Al4PAs3 in Pmm2, #25 by GGA-PBEsol -> mean electron mass 0.30 m_e
Pb7S2SeTe4 in R3m, #160 by GGA-PBEsol (remark: doubtful) -> mean electron mass 0.12 m_e
KNaIn2I2Br2 in P2/m by r²SCAN (remark: doubtful) -> mean electron mass 0.44 m_e
SnSi5 in P3m1 by TASK -> mean electron mass 0.28 m_e
LiRhS2 in P-3m1 by vdW-DF-cx -> mean electron mass 0.60 m_e
MgZn4Te3Se2 in P1 by r²SCAN -> mean electron mass 0.13 m_e
barium lead fluoride (BaPbF4) in P4/mmm, #123 by GGA-PBEsol -> mean electron mass 0.51 m_e
Na2YAgI2Br4 in P1, #1 by DFT-LDA -> mean electron mass 0.88 m_e
barium calcium fluoride (Ba2CaF6) in Immm, #71 by TASK (remark: doubtful) -> mean electron mass 2.13 m_e
Al2BP2As in I-4m2, #119 by DFT-LDA -> mean electron mass 0.32 m_e
Zn3Se2Te in I-4m2, #119 by LDA+SOC -> mean electron mass 0.07 m_e
BiSb3Se6 in Cm by HSE06+D3(BJ) -> mean electron mass 0.14 m_e